Within GGA-PBEsol, NiCo₆Ag (space group P4/mmm, no. 123) is found to have a DOS within ~0.2 eV of E_F of 1.188 states/eV per atom, a DOS spin polarization near E_F of -74.95 %, a largest local magnetic moment (spin contribution) of 1.669 μ_B, a magnetocrystalline anisotropy energy (MAE, easy axis positive) of -0.032 meV/atom, a MCA energy density (+ easy axis, − easy plane) of -0.455 MJ/m³ and an orbital magnetic moment of the most magnetic element of 0.082 μ_B.